Experimentally, unstrained WS2 (3R, R3m) has an optical gap of 2.07 eV. We ran HSE06+D3(BJ) on 3R-WS2 [R3m] (+3.6% uniaxial strain along [11-20], other dimensions held) and found that its calculated bandgap energy is 1.3 eV. When tetragonal sodium bismuth fluoride [#141] is calculated with DFT-PBEsol, the elastic stiffness constant C$_{13}$ is 39.21 GPa, the elastic stiffness constant C$_{33}$ is 135.7 GPa, the elastic stiffness constant C$_{44}$ is 24.00 GPa, the Poisson's ratio (Voigt–Reuss–Hill average) is 0.322, the aggregate compressional wave velocity V$_P$ is 4.006 km/s and the speed of sound (shear waves, polycrystal) is 2.053 km/s. When ZrVSn [P4/nmm] is calculated with PBEsol+DMFT, the largest persistent d-electron local moment in the paramagnet is 0.334 μB, the instantaneous d-shell moment (maximum over sites) is 1.970 μB and the mass enhancement m*/m is 1.310. When ScGeNO2 [Imma] is calculated with DFT-PBEsol (remark: without LO-TO splitting), the ω$_{max}$(Γ) is 747 1/cm. We ran DFT-PBEsol on trigonal ordered InP$_{0.75}$As$_{0.25}$ [#156] ([0001] axis strained uniaxially by +0.8%) and found that its lowest optical phonon frequency at Γ (imaginary shown as negative) is 38.11 1/cm. We ran DFT (LDA) on NaHfS2 [R-3m] and found that its electronic density of states near the Fermi level (within about 0.2 eV) is 0.348 states/eV per atom and its average band velocity magnitude at E$_F$ is 5.869 10⁵ m/s. When Ti4ZnInO2 [P-6m2] is calculated with DFT (r2SCAN), the lowest optical phonon frequency at Γ (imaginary shown as negative) is 73.11 1/cm. We ran GFN1-xTB (tight binding) on Bi3SbSe3Te3 [R3m] and found that its V/N is 28 A^3/atom. When orthorhombic ordered HgS$_{0.2}$Te$_{0.8}$ [#44] is calculated with hybrid DFT (HSE06), the calculated bandgap energy is 0.0 eV. When orthorhombic ordered Si$_{0.5}$Ge$_{0.5}$ [#44] (ε$_{biax}$ = -2.4% in the (001) plane) is calculated with DFT (LDA), the strain-induced change in total energy is 12.66 meV/atom and the average in-plane normal stress (+ tensile, − compressive) is -3.850 GPa. When orthorhombic Hf$_2$CrN$_3$ [#71] (ε$_{biax}$ = +1.5% in the (001) plane) is calculated with AM05, the electronic density of states near the Fermi level (within about 0.2 eV) is 0.311 states/eV per atom, the spin polarisation near the Fermi level is -20.94 % and the max. atomic spin moment m$_s$ is 2.451 μB. We ran DFT (r2SCAN) on Ba2SeH2 [P-3m1] (at 2 GPa) (remark: without LO-TO splitting) and found that its ω$_{max}$(Γ) is 796 1/cm. When tetragonal La$_2$PtGa [#123] is calculated with WC, the V/N is 25 A^3/atom. When tetragonal LaRu$_2$Si$_2$B [#123] is calculated with hybrid DFT (HSE06) (remark: without LO-TO splitting), the ω$_{max}$(Γ) is 561 1/cm. We ran DFT-PBEsol on tetragonal Al$_3$NAs$_2$ [#119] (ε$_{biax}$ = +4.5% in the (001) plane) and found that its calculated minimum direct energy gap is 0.899 eV. When monoclinic SrCaCdTeO$_6$ [#8] (at the lattice parameters of SrCaMgTeO$_6$) is calculated with HLE16, the one-third of the trace of the high-frequency dielectric tensor is 3.453 and the orientationally averaged refractive index in the long-wavelength limit is 1.858.